First-principles data

Task: estimate the B3LYP-D4/C-PCM result for aqueous Ge(OH)2-Ge on an edge of a ten-atom cage cut from germanium and capped with H, as on a (100) face (starting structure, before any attack on the bond at the dash).
Answer: Ge(central)–Ge(leaving) bond length 2.446 Å

Task: estimate the B3LYP-D4/C-PCM result for the transition state in the aqueous cleavage of the Ge-Ge bond of GeH2(GeH3)-GeH3 (a cluster model of germanium) by HF2⁻ (3 further explicit waters, etchant at 1 mol/L, direct path with no adduct; at this point: Ge-F forms, Ge-Ge breaks and H transfer).
Answer: Ge(central)–Ge(leaving) bond length 2.887 Å, modulus of the imaginary frequency ω$_i$ 93 cm-1, germanium–fluorine separation along the forming bond 1.986 Å and attack angle relative to the bond to the leaving group 170 deg

Task: estimate the B3LYP-D4/C-PCM result for the second transition state in the aqueous oxidation of the Ge-Ge bond of GeH(GeH3)F-GeH3 (a cluster model of germanium) by HO2⁻ (3 further explicit waters, etchant at 1 mol/L, multistep oxidation; at this point: Ge-O forms, Ge-Ge breaks and O-O breaks).
Answer: Ge(central)–Ge(leaving) bond length 2.615 Å and modulus of the imaginary frequency ω$_i$ 478 cm-1

Q: What does B3LYP-D4/C-PCM give for the transition state in the aqueous oxidation of the Ge-Ge bond of GeH2(GeH3)-GeH3 (a cluster model of germanium) by HO2⁻ (3 further explicit waters, etchant at 1 mol/L, one-step oxidation; at this point: 2 Ge-O bonds form, Ge-Ge breaks, O-O breaks and H transfer)?
A: The Ge(central)–Ge(leaving) bond length is 2.583 Å, the modulus of the imaginary frequency ω$_i$ is 521 cm-1, the germanium–oxygen separation along the forming bond is 2.278 Å and the attack angle relative to the bond to the leaving group is 52 deg.

Task: estimate the B3LYP-D4/C-PCM result for the first intermediate in the aqueous cleavage of the Ge-Ge bond of GeH(GeH3)2-GeH3 (a cluster model of germanium) by water (3 further explicit waters, in pure water, direct path with no adduct; at this point: with the bond broken and a new group on the center).
Answer: Ge(central)–Ge(leaving) bond length 4.232 Å, internuclear separation R(Ge–O) of the new bond 1.879 Å and angle between the newly bound group and the leaving group at the reaction center 85 deg

Task: estimate the B3LYP-D4/C-PCM result for the third transition state in the aqueous cleavage of the Ge-Ge bond of Ge(GeH3)(OH)2-GeH3 (a cluster model of germanium) by HF (3 further explicit waters, etchant at 1 mol/L, associative path; at this point: 2 H transfers).
Answer: Ge(central)–Ge(leaving) bond length 4.131 Å and modulus of the imaginary frequency ω$_i$ 1353 cm-1

Q: What does B3LYP-D4/C-PCM give for the first intermediate in the aqueous cleavage of the Ge-Ge bond of GeHF2-GeH3 (a cluster model of germanium) by HF2⁻ (3 further explicit waters, etchant at 1 mol/L, associative path; at this point: adduct)?
A: The Ge(central)–Ge(leaving) bond length is 2.438 Å.

Q: What does B3LYP-D4/C-PCM give for the second transition state in the aqueous cleavage of the Ge-Ge bond of Ge(GeH3)(OH)2-GeH3 (a cluster model of germanium) by two HF (3 further explicit waters, etchant at 1 mol/L, its parts already together, associative path; at this point: Ge-Ge breaks and 3 H transfers)?
A: The Ge(central)–Ge(leaving) bond length is 3.178 Å and the modulus of the imaginary frequency ω$_i$ is 84 cm-1.

Q: What does ωB97X-D3(BJ) give for gaseous Ge(GeH3)Cl3⁺ (doublet, cation of: trichloro(germyl)germane)?
A: The Ge-Ge internuclear distance is 2.692 Å, the Ge–Cl distance (center to ligand) is 2.080 Å, the Cl-Ge-Cl angle (at the central atom) is 116 degrees and the Cl-Ge-Ge angle (at the central atom) is 102 degrees.

Q: What does B3LYP-D4/C-PCM give for the second transition state in the aqueous cleavage of the Ge-Ge bond of Ge(GeH3)(OH)2-GeH3 (a cluster model of germanium) by NH3 (3 further explicit waters, etchant at 1 mol/L, direct path with no adduct; at this point: H transfer)?
A: The Ge(central)–Ge(leaving) bond length is 4.132 Å and the modulus of the imaginary frequency ω$_i$ is 1372 cm-1.

Q: What does B3LYP-D4/C-PCM give for the second transition state in the aqueous cleavage of the Ge-Ge bond of GeH2(GeH3)-GeH3 (a cluster model of germanium) by water (3 further explicit waters, in pure water, direct path with no adduct; at this point: H transfer)?
A: The Ge(central)–Ge(leaving) bond length is 4.260 Å and the modulus of the imaginary frequency ω$_i$ is 651 cm-1.